α-cristobalite SiO2(101) with 4.9 single silanols per nm², reaction O-SiH(NMe2)2* → O-SiH2(NMe2)* + MeN=CH2 (β-hydride elimination; following O-H* + SiH(NMe2)3 → O-SiH(NMe2)2* + HNMe2; the grafted Si is bonded to one O of the surface), 1.63 nm² cell by ωB97M-V//r2SCAN+rVV10 with a CCSD(T) cluster correction (remark: not checked against measurements; a lower path may exist) => forward reaction barrier, E_a,fwd 3.29 eV, reverse activation energy from the adsorbed products 1.72 eV